Simulation summary

According to r2SCAN+rVV10, the reaction NMe2* + H* → HNMe2 (ligand's removal by adsorbed hydrogen; following HNMe2 → NMe2* + H*) on adsorbate-free Co(0001) (0.84 nm² surface cell) has a d(H–N) at the TS (bond formed) of 1.51 Å, a TS bond length r(H–Co), shortest of 3 bonds broken in the reaction of 1.54 Å, a length of the longest of 3 scissile H–Co bonds in the TS geometry of 3.32 Å, a transition-state interatomic distance of the N–Co bond broken in the reaction, smaller of two values of 2.11 Å, a TS bond length of the longer of the two N–Co bonds that are cleaved of 3.79 Å and a lower bound on the imaginary vibrational wavenumber of the transition state of 1154 cm-1.